{"formula": "ZrCo2", "sg": "Fd-3m", "case": "Mo substituting for Co, 25% Mo", "xc": "r²SCAN", "mean density of states in a window of roughly ±0.4 eV centred on E_F [states/eV per atom]": 0.975}
{"formula": "monoclinic Bi3SbSe2Te4", "sg": "No. 8", "case": "(010) slab, 4.3 Å film", "xc": "PET-MAD-S 1.6 (machine-learned potential)", "surface formation energy [J m⁻²]": 0.21}
{"formula": "tetragonal HfZrSi2O8", "sg": "No. 82", "case": "fluorine-on-oxygen substitution (F_O) (site 1 of 2), 1 in 16", "xc": "PBE0", "theoretical width of the largest electronic gap close to E_F [eV]": 4.933, "theoretical energy gap between occupied and unoccupied states [eV]": 1.318, "total spin magnetic moment of the cell [Bohr magnetons]": 1, "largest local magnetic moment (spin contribution) [Bohr magnetons]": 0.445}
{"formula": "CaB6", "sg": "Pm-3m", "case": "neutral Ca vacancy, 56-atom cell, B-rich", "xc": "PBE+D2", "remark": "doubtful: it includes the strain energy of another functional's geometry", "defect formation energy [eV]": 2.86}
{"formula": "trigonal Zr2SSeTe2", "sg": "No. 156", "case": "arsenic-on-tellurium substitution (As_Te) (site 1 of 2), 1 in 8", "xc": "LDA", "remark": "doubtful: it includes the strain energy of another functional's geometry", "energy of substitution [eV]": 0.91}
{"formula": "tetragonal LaSi2NbO8", "sg": "No. 119", "case": "(100) slab, 3.4 Å film", "xc": "PBE", "CBM depth below vacuum [eV]": 5.53}
{"formula": "orthorhombic Pt2GeSi", "sg": "No. 51", "case": "(100) slab, 4.9 Å film", "xc": "PBE", "remark": "doubtful", "mean density of states in a window of roughly ±0.2 eV centred on E_F [states/eV per atom]": 0.171}
{"formula": "CsICl2", "sg": "R-3m", "case": "(11-20) surface, 9.0 Å film", "xc": "LDA", "surface formation energy [J m⁻²]": 0.15}
{"formula": "Al4SiO8", "sg": "C2/m", "case": "(001) surface, 7.4 Å film", "xc": "MACE-MPA-0 (machine-learned potential)", "surface formation energy [J m⁻²]": 1.37}
{"formula": "hexagonal KMo3S3", "sg": "No. 176", "case": "(0001) slab, 8.8 Å film", "xc": "LDA", "avg. NN distance r_NN [angstrom]": 2.504, "vertical distance between the film's topmost and bottommost nuclei [angstrom]": 6.592, "smallest interatomic separation [angstrom]": 2.397}
{"formula": "RhF3", "sg": "R-3c", "case": "(11-20) surface, 9.8 Å film", "xc": "BLYP", "CBM depth below vacuum [eV]": 6.53}
{"formula": "tetragonal YCo2B2", "sg": "No. 139", "case": "palladium-on-cobalt substitution (Pd_Co), 1 in 10", "xc": "r²SCAN", "mean density of states in a window of roughly ±0.4 eV centred on E_F [states/eV per atom]": 0.342}
{"formula": "hexagonal HgZnSe2", "sg": "No. 186", "case": "(10-10) slab, 11.0 Å film", "xc": "Stillinger-Weber (force field)", "surface formation energy [J m⁻²]": 0.59}
{"formula": "cubic Ta4SiC3", "sg": "No. 221", "xc": "PBEsol", "remark": "doubtful: it includes the strain energy of another functional's geometry", "formation energy per atom [eV/atom]": -0.14}
{"formula": "orthorhombic TiTaNbAl9", "sg": "No. 42", "case": "indium-on-aluminum substitution (In_Al) (next to 8 Al, 2 Ta and 2 Ti), 11.1% In", "xc": "PBE", "mean density of states in a window of roughly ±0.4 eV centred on E_F [states/eV per atom]": 0.279}
{"formula": "orthorhombic WGeSi", "sg": "No. 63", "case": "(001) slab, 11.6 Å film", "xc": "PBE", "workfunction [eV]": 4.37}